Simulation summary

PET-OMAD-S (machine-learned potential) gives tetragonal CuAg2VTe4 in P-42m (remark: doubtful: the cell and its end members may not have kept one structure) a ΔH_mix relative to Cu3VTe4 (P-43m) and Ag3VTe4 (P-43m) of -1.924 meV atom⁻¹.